When a Ga atom (bonded to 4 O at 1.81 to 1.94 Å) in amorphous mixed oxide of indium, gallium and zinc in the atomic proportions 1:4:1 (quenched sample no. 4, free of defects) is calculated with DFT (r2SCAN) (remark: such values missed their lab check; a learned potential made the glass), the ⁷¹Ga quadrupolar coupling constant C_Q is 19.5 MHz and the electric-field-gradient (EFG) asymmetry η is 0.83.
We ran DFT (r2SCAN) on an In atom (bonded to 5 O; to 6 O without the defect; 2.83 Å from the defect) at interstitial H (charge -1; as a hydroxyl; nearest metals In at 2.5 Å, In at 2.6 Å, Ga at 2.6 Å, In at 2.6 Å and In at 2.8 Å) in amorphous In-Ga-Zn oxide (In:Ga:Zn = 3:2:1) (remark: not checked against measurements; a learned potential made the glass; it may ionize in a larger cell; metals trap two of the electrons, and in HSE06 such forms are almost never as stable as charge +1; without the cell's charged background, about 0.2 eV higher per unit of positive charge; with the core hole its sign may differ) and found that its initial-state chemical shift of the In 1s binding energy from its mean in the defect-free film is 0.36 eV and its In 1s binding energy shift in the initial-state approximation, relative to the same atom without the defect is 0.52 eV.
We ran harmonic transition-state theory on rev-vdW-DF2 on RuCl₂(CO)₃* + B* → RuCl(CO)₃* + BCl* on Ru(0001) predosed to 23.9 B per nm² (1.59 nm² of surface per periodic cell) (remark: this method missed its lab check on clean surfaces' barriers; an adsorbed state may be short-lived; the barrier may be too high, as the path starts above the reactants' lowest state; the surface itself rearranges; the layer rearranges into a higher form than its reference, and a lower one may exist; the search may have missed a lower arrangement of the layer; may be too fast, as any rise to the separated fragments isn't counted) and found that its base-10 logarithm of the per-site forward rate constant in s⁻¹ at 200 °C and unit coverages is -9.1, its base-10 logarithm of the per-site forward rate constant in s⁻¹ at 300 °C and unit coverages is -5.2 and its base-10 logarithm of the per-site forward rate constant in s⁻¹ at 400 °C and unit coverages is -2.5.
When the reaction Mo((CH3)3CN)2Cl2* → Mo((CH3)3CN)2Cl* + Cl* on Mo(110) precovered with 3.4 C2H5 per nm² (1.75 nm² of surface per periodic cell) is calculated with harmonic transition-state theory on rev-vdW-DF2 (remark: this method missed its lab check on clean surfaces' barriers; it may split as it lands; the saddle has no imaginary mode on a rigid slab; may be too fast, as any rise to the separated fragments isn't counted), the log10 k_fwd (s⁻¹) at 200 °C is 11.2, the log10 k_fwd (s⁻¹) at 300 °C is 11.4 and the log10 k_fwd (s⁻¹) at 400 °C is 11.6.
When an Al atom (in C4H10AlO; bonded to O and C, and to 2 N of the surface) of reacted AlMe2(OiPr) (split into C4H10AlO (on Al and N) and CH3 (on Al)) on bare AlN(10-10) (coverage 0.59 per nm²) is calculated with r2SCAN ΔSCF on r2SCAN+rVV10 geometries (remark: its lab check passed, but had no case like this; its calibration, in a metal, may not carry over; other products may be lower), the Al 2p3/2 BE (vs. E_vac of the adsorbate-free surface, one-point calibration to experiment) is 78.94 eV.
When a vacancy–Sc defect pair (V_O–Sc_Zr) in baddeleyite (zirconium(IV) oxide) (charge 0, spin 1/2, on the O site with 3 Zr at a mean 2.09 Å, about C1 symmetry, nucleus: Zr with 6 O at 2.04 to 2.26 Å, 3.45 Å from the atom with the most spin) is calculated with PBEsol on HSE06 geometries, the ∫(ρ↑ − ρ↓) dV over the atom's Voronoi cell is 0.224 electrons.
We ran r2SCAN+rVV10 on r2SCAN geometries on one impact of a neutral 25 eV Kr atom on amorphous SiO₂ with a free OH surface concentration of 1.4 × 10¹⁴ cm⁻² (impacting along the normal, with in-plane distances of 0.34 Å from O (0.6 Å below the surface top) and 1.46 Å from Si (1.2 Å below the surface top), at 0 K) (remark: not checked against measurements; a longer run might end differently; one trajectory, not a mean; a learned potential made the glass; too near zero to tell its sign) and found that its net energy change after the Kr impact: relaxed slab with the Kr plus whatever left it at rest, minus pristine slab plus free Kr is -0.23 eV.
We ran PBEsol ΔSCF on HSE06 geometries on a Ga atom (bonded to 1 H at 1.75 Å and 3 O at 1.79 to 1.83 Å; bonded to the added H; 0.5 Å into the β-Ga2O3 from the interface) at an O vacancy with added 2 H (charge +2; 2.4 Å into the β-Ga2O3 from the interface) in a stack of amorphous-Al₂O₃/β-Ga₂O₃(2̄01) stack (remark: atoms' shifts narrowly missed their lab check; one small model of the interface; the glass has partly ordered) and found that its ΔE_B(Ga 2p) relative to the same atom in the defect-free system is 0.86 eV, its ΔE_B^initial(Ga 2p) vs. the same atom without the defect is 1.18 eV and its final-state (screening) contribution to the Ga 2p binding energy shift relative to the same atom in the defect-free structure is -0.32 eV.
When the first intermediate in the aqueous cleavage of the Si-N bond of Si(OH)3-N(SiH3)2 (a cluster model of silicon nitride) by H2O2 (keeping its O-O bond) (3 further explicit waters, etchant at 1 mol/L, associative path; at this point: adduct) is calculated with ωB97M-V/SMD//B3LYP-D4, the WBI(Si–N_leaving) is 0.66, the partial charge on the central Si from IAO population analysis is 1.82 e and the net atomic charge of the leaving N from IAO population analysis is -1.34 e.
We ran rev-vdW-DF2 on the band of the bend of SiH bonded to three Si (8 modes per cell) at the reacting site after the step GaCl3(g) → GaCl2* + Cl* (at two bonded surface atoms (bare Si and bare Si)) on H-terminated Si(110) (apart from the reaction site) (cell covering 1.3 square nanometres) (remark: the product may have lower forms) and found that its intensity-weighted centroid of the harmonic frequencies is 605 cm^-1.
When a Ta–Si defect pair (Ta_Hf–Si_Hf) in monoclinic hafnium(IV) oxide [No. 14] (charge 0, spin 1/2, about C1 symmetry, nucleus: O with 1 Si at 1.67 Å and 2 Hf at 2.13 to 2.18 Å, 1.67 Å from the atom with the most spin) is calculated with hybrid DFT (HSE06), the isotropic ¹⁷O hyperfine constant A_iso is -67.3 MHz, the axial component of the ¹⁷O hyperfine tensor, (A∥ − A_iso)/2 is -8.93 MHz, the nuclear quadrupole coupling constant of ¹⁷O is -3.29 MHz, the EFG asymmetry (V_xx − V_yy)/V_zz is 0.65, the ∫(ρ↑ − ρ↓) dV over the atom's Voronoi cell is 0.056 electrons and the integrated s spin density inside the atomic PAW sphere is 0.007 electrons.
We ran PBEsol ΔSCF on r2SCAN+rVV10 geometries on a Si atom (bonded to 3 O and C) of intact adsorbed (3-aminopropyl)triethoxysilane on amorphous Al₂O₃ surface with OH at an areal density of 7.2 nm⁻² (surface concentration Γ = 0.45 nm⁻²) (remark: its lab check passed, but had no case like this; one small patch, and a learned potential made the glass; the surface is metastable, as it has a lower form) and found that its Si 2p3/2 BE (vs. E_vac of the adsorbate-free surface, one-point calibration to experiment) is 107.00 eV.
We ran r2SCAN on HSE06 geometries on a vacancy–P defect pair (V_Si–P_Si) in β-carborundum (3C polytype, charge 0, spin 3/2, about Cs symmetry, nucleus: C with 3 Si at 1.84 Å, with the most spin) (remark: in a test radical the isotropic part was over 25% off the all-electron value) and found that its isotropic HFCC for ¹³C is 56.3 MHz and its ¹³C anisotropic hyperfine parameter b (A∥ = a + 2b) is 20.0 MHz.
When a Pt interstitial defect (Ptᵢ) in hexagonal gallium mononitride (charge +1, spin 1/2, about C1 symmetry, nucleus: N with 3 Ga at 1.90 to 2.05 Å and 1 Pt at 1.97 Å, 1.97 Å from the atom with the most spin) is calculated with hybrid DFT (HSE06), the ¹⁴N Fermi contact hyperfine constant is 9.77 MHz, the dipolar hyperfine coupling T of ¹⁴N (A∥ = A_iso + 2T) is 12.4 MHz, the ¹⁴N NQCC is -1.34 MHz, the EFG asymmetry (V_xx − V_yy)/V_zz is 0.53, the ∫(ρ↑ − ρ↓) dV over the atom's Voronoi cell is 0.239 electrons and the integrated s spin density inside the atomic PAW sphere is 0.006 electrons.
We ran LAK on r2SCAN geometries on an In atom (bonded to 4 O; to 5 O without the defect; 2.17 Å from the defect) at an O vacancy (charge +2; the missing O was bonded to 1 In and 2 Zn; nearest metals Zn at 2.0 Å, Zn at 2.1 Å, In at 2.2 Å, Zn at 3.4 Å and Zn at 3.6 Å) in amorphous In-Zn oxide (In:Zn = 1:1) (remark: such values missed their lab check, which had only other elements; a learned potential made the glass) and found that its C_Q (e²qQ/h) of ¹¹⁵In is 287 MHz.
We ran r2SCAN+rVV10 on Pt_6/β-Si₃N₄(101̄0), NH₂ density 4.5 nm⁻², NH density 4.5 nm⁻² (lowest-energy structure found, unreacted with the surface) (remark: this method missed its lab check; an atom lies within the surface; may include a change of the surface itself; a lower flat form between the capping groups may have been missed; rests on an intact structure that is metastable against reacting with the surface; the flat form isn't level) and found that its detachment energy of one atom to an isolated adatom is 2.25 eV.